We ran r2SCAN on a carbon interstitial (C_i) in diamond cubic silicon (charge -1, Cs symmetry) and found that its C–Si separation averaged over 3 neighbours of the defect's carbon atom (64-site supercell, single-k-point sampling) is 1.785 angstrom and its total spin magnetic moment is 1 μ_B.